DFT results

formula & system & functional & remark & standard Gibbs energy change at 25 °C [kJ/mol] \\
\hline
aqueous conversion of [Ge(C6H6O7)(OH)2(H2O)] (trigonal bipyramidal, singlet, ligand bound by 1 alcohol O and 1 carboxyl O, protonated at carboxyl O ×2) to [Ge(C6H7O7)(OH)3] (tetrahedral, singlet, ligand bound by 1 alcohol O, protonated at carboxyl O ×3) & balanced by liquid water; ligand, in any protonation state: citrate & r2SCAN-D4/SMD//B3LYP-D4 with no outer waters & not checked against measurements & 7.0 \\
aqueous conversion of [Cd(CH2N5)(H2O)5]⁺ (distorted octahedral, singlet, ligand bound by 1 ring N) to [Cd(CH2N5)(H2O)5]⁺ (octahedral, singlet, ligand bound by 1 ring N) & ligand, in any protonation state: 5-aminotetrazolate & LC-ωPBE-D3(BJ)/SMD//B3LYP-D4 with no outer waters & not checked against measurements & -2.0 \\
the aqueous conversion of [WF6]⁻ (octahedral, doublet) to [WF6(H2O)]⁻ (pentagonal bipyramidal, doublet) & balanced by liquid water & PBE0-D3(BJ)/SMD//B3LYP-D4 with no outer waters & not checked against measurements & 38.8 \\
the aqueous conversion of [Ti(C2H3O2)(OH)3(H2O)] (distorted octahedral, singlet, ligand bound by 2 carboxyl O) to [Ti(C2H3O2)(OH)3] (trigonal bipyramidal, singlet, ligand bound by 2 carboxyl O) & balanced by liquid water; ligand, in any protonation state: acetate & PBE0-D3(BJ)/SMD//B3LYP-D4 with no outer waters & not checked against measurements & -0.2 \\
the aqueous conversion of [Cd(H3SiO4)(H2O)5]⁺ (octahedral, singlet, ligand bound by 1 O, protonated at O ×3) to [Cd(H3SiO4)(H2O)6]⁺ (pentagonal bipyramidal, singlet, ligand bound by 1 O, protonated at O ×3) & balanced by liquid water; ligand, in any protonation state: silicate & LC-ωPBE-D3(BJ)/SMD//B3LYP-D4 with no outer waters & not checked against measurements & 21.7 \\
aqueous conversion of [VOCl2(OH)(H2O)]⁻ (distorted trigonal bipyramidal, doublet) to [VOCl2(OH)(H2O)2]⁻ (octahedral, doublet) & H₂O(l) used to balance the equation & PBE0-D3(BJ)/SMD//B3LYP-D4 with no outer waters & not checked against measurements & 18.3 \\
the aqueous conversion of [Ni(HPO4)(H2O)5] (octahedral, triplet, ligand bound by 1 phosphoryl O, protonated at phosphoryl O) to [Ni(HPO4)(H2O)4] (octahedral, triplet, ligand bound by 2 phosphoryl O, protonated at phosphoryl O) & balanced by liquid water; ligand, in any protonation state: phosphate & LC-ωPBE-D3(BJ)/SMD//B3LYP-D4 with no outer waters & not checked against measurements & 12.4 \\
aqueous conversion of [Co(C4H3O6)(H2O)3]⁻ (octahedral, quartet, ligand bound by 1 alcohol O, 1 alcohol OH and 1 carboxyl O, protonated at coordinated alcohol O) to [Co(C4H3O6)(H2O)4]⁻ (octahedral, quartet, ligand bound by 1 alcohol O and 1 alcohol OH, protonated at coordinated alcohol O) & balanced by liquid water; ligand, in any protonation state: L-tartrate & ωB97M-V/SMD//B3LYP-D4 with no outer waters & not checked against measurements & 17.7 \\